First-principles data

Task: estimate the r²SCAN+rVV10 with HSE06 band edges result for cubic PbTe (100) covered by orthorhombic CrSBr (001).
Answer: VBO (film relative to the substrate) -1.85 eV and CBO (film relative to the substrate) -0.498 eV

Task: estimate the r²SCAN+rVV10 with HSE06 band edges result for P-3m1 Tm2O2S(0001) on Fd-3m Si(111) (remark: 4f levels left out).
Answer: VBO (film relative to the substrate) -2.78 eV and CBO (film relative to the substrate) 0.231 eV

Q: What does r²SCAN+rVV10 with HSE06 band edges give for rhombohedral RbLuO2 (0001) covered by trigonal BiPO4 (0001)?
A: The VBO (film relative to the substrate) is -0.897 eV and the CBO (film relative to the substrate) is -0.980 eV.

Q: What does r²SCAN+rVV10 with HSE06 band edges give for I4/mmm Cs2HgO2(001) on P4/nmm BaHCl(001), fit 2?
A: The VBO (film relative to the substrate) is 2.37 eV and the CBO (film relative to the substrate) is 1.34 eV.

Task: estimate the r²SCAN+rVV10 with HSE06 band edges result for cubic AlSb (110) covered by orthorhombic Zn2SnO4 (100) [spinel (110)].
Answer: VBO (film relative to the substrate) -2.26 eV and CBO (film relative to the substrate) -0.998 eV

Q: What does r²SCAN+rVV10 with HSE06 band edges give for orthorhombic Zn2SnO4 (100) [spinel (110)] covered by cubic GaN (110)?
A: The VBO (film relative to the substrate) is 0.374 eV and the CBO (film relative to the substrate) is 0.562 eV.

Q: What does r²SCAN+rVV10 with HSE06 band edges give for Fm-3m CaO(100) on Fm-3m BaF2(110)?
A: The VBO (film relative to the substrate) is 3.72 eV and the CBO (film relative to the substrate) is 0.199 eV.

Task: estimate the r²SCAN+rVV10 with HSE06 band edges result for cubic InP (111)A covered by orthorhombic RuGa2 (001), fit 2.
Answer: VBO (film relative to the substrate) 0.996 eV and CBO (film relative to the substrate) 0.204 eV

Q: What does r²SCAN+rVV10 with HSE06 band edges give for Pnnm FeP2(010) on Cmcm Ta3N5(110)?
A: The VBO (film relative to the substrate) is 0.793 eV and the CBO (film relative to the substrate) is 0.172 eV.

Task: estimate the r²SCAN+rVV10 with HSE06 band edges result for cubic GeTe (111) covered by tetragonal TbVO4 (100) (remark: 4f levels left out).
Answer: VBO (film relative to the substrate) -4.28 eV and CBO (film relative to the substrate) -0.106 eV

Task: estimate the r²SCAN+rVV10 with HSE06 band edges result for tetragonal CdZnTe2 (100) [zincblende (110)] covered by orthorhombic LaFeO3 (100).
Answer: VBO (film relative to the substrate) -1.93 eV and CBO (film relative to the substrate) 0.201 eV

Q: What does r²SCAN+rVV10 with HSE06 band edges give for orthorhombic PbZrO3 (011) covered by orthorhombic BaGeO3 (001)?
A: The VBO (film relative to the substrate) is -1.17 eV and the CBO (film relative to the substrate) is 0.802 eV.

Task: estimate the r²SCAN+rVV10 with HSE06 band edges result for hexagonal GaN (0001)A covered by cubic CeO2 (111).
Answer: VBO (film relative to the substrate) -0.745 eV and CBO (film relative to the substrate) -0.467 eV

Q: What does r²SCAN+rVV10 with HSE06 band edges give for rhombohedral CaMgC2O6 (10-14) covered by rhombohedral BaTiF6 (01-12)?
A: The VBO (film relative to the substrate) is -2.60 eV and the CBO (film relative to the substrate) is -3.16 eV.

Task: estimate the r²SCAN+rVV10 with HSE06 band edges result for tetragonal NaMgAs (001) covered by trigonal Ge2Sb2Te5 (0001).
Answer: VBO (film relative to the substrate) -0.317 eV and CBO (film relative to the substrate) -1.74 eV

Q: What does r²SCAN+rVV10 with HSE06 band edges give for trigonal Ba3MgNb2O9 (01-11) covered by rhombohedral NaTmS2 (10-14) (remark: 4f levels left out)?
A: The VBO (film relative to the substrate) is 2.03 eV and the CBO (film relative to the substrate) is 0.939 eV.

Q: What does r²SCAN+rVV10 with HSE06 band edges give for F-43m ZnSe(111)B on P-3m1 Pr2O2Se(0001), fit 3 (remark: 4f levels left out)?
A: The VBO (film relative to the substrate) is -0.781 eV and the CBO (film relative to the substrate) is -1.44 eV.

Q: What does r²SCAN+rVV10 with HSE06 band edges give for tetragonal CuGaSe2 (101) covered by trigonal Pr2O3 (0001) (remark: 4f levels left out)?
A: The VBO (film relative to the substrate) is -1.75 eV and the CBO (film relative to the substrate) is 2.08 eV.

Task: estimate the r²SCAN+rVV10 with HSE06 band edges result for cubic Rb2TeCl6 (110) covered by cubic BeSe (110).
Answer: VBO (film relative to the substrate) 1.97 eV and CBO (film relative to the substrate) 2.23 eV

Task: estimate the r²SCAN+rVV10 with HSE06 band edges result for cubic CdTe (110) covered by cubic NaI (100).
Answer: VBO (film relative to the substrate) -1.28 eV and CBO (film relative to the substrate) 1.90 eV

Task: estimate the r²SCAN+rVV10 with HSE06 band edges result for orthorhombic SrZrO3 (001) covered by orthorhombic Ag2SeO4 (011).
Answer: VBO (film relative to the substrate) -0.402 eV and CBO (film relative to the substrate) -3.67 eV

Task: estimate the r²SCAN+rVV10 with HSE06 band edges result for hexagonal MoTe2 (0001) covered by cubic BeSe (111)A.
Answer: VBO (film relative to the substrate) 0.316 eV and CBO (film relative to the substrate) 2.44 eV

Task: estimate the r²SCAN+rVV10 with HSE06 band edges result for cubic LiCl (100) covered by trigonal Pr2O2S (0001), fit 2 (remark: 4f levels left out).
Answer: VBO (film relative to the substrate) 1.36 eV and CBO (film relative to the substrate) -2.66 eV

Q: What does r²SCAN+rVV10 with HSE06 band edges give for tetragonal ThOTe (001) covered by cubic CsBr (110)?
A: The VBO (film relative to the substrate) is -1.05 eV and the CBO (film relative to the substrate) is 3.97 eV.

Task: estimate the r²SCAN+rVV10 with HSE06 band edges result for tetragonal CuAlS2 (101) covered by tetragonal ZnCN2 (110).
Answer: VBO (film relative to the substrate) -1.75 eV and CBO (film relative to the substrate) 0.0298 eV

Task: estimate the r²SCAN+rVV10 with HSE06 band edges result for cubic GaAs (110) covered by monoclinic HfS3 (001).
Answer: VBO (film relative to the substrate) -1.24 eV and CBO (film relative to the substrate) -0.611 eV

Task: estimate the r²SCAN+rVV10 with HSE06 band edges result for P-3m1 SrZn2P2(10-11) on F-43m GaAs(100), fit 3.
Answer: VBO (film relative to the substrate) -0.0688 eV and CBO (film relative to the substrate) 0.0708 eV

Q: What does r²SCAN+rVV10 with HSE06 band edges give for cubic K2Pt (111) covered by cubic Si (100)?
A: The VBO (film relative to the substrate) is 0.997 eV and the CBO (film relative to the substrate) is 0.288 eV.

Q: What does r²SCAN+rVV10 with HSE06 band edges give for hexagonal MoTe2 (0001) covered by orthorhombic SrCaSi (001)?
A: The VBO (film relative to the substrate) is 0.762 eV and the CBO (film relative to the substrate) is 0.394 eV.

Task: estimate the r²SCAN+rVV10 with HSE06 band edges result for rhombohedral LaAlO3 (11-20) covered by orthorhombic YCrO3 (100).
Answer: VBO (film relative to the substrate) 0.810 eV and CBO (film relative to the substrate) -0.00113 eV

Task: estimate the r²SCAN+rVV10 with HSE06 band edges result for F-43m ZrCoBi(110) on R3m KNO3(11-20).
Answer: VBO (film relative to the substrate) 3.99 eV and CBO (film relative to the substrate) 0.230 eV

Task: estimate the r²SCAN+rVV10 with HSE06 band edges result for P63/mmc WS2(0001) on R-3 MgPdF6(0001), fit 2.
Answer: VBO (film relative to the substrate) 3.41 eV and CBO (film relative to the substrate) 0.677 eV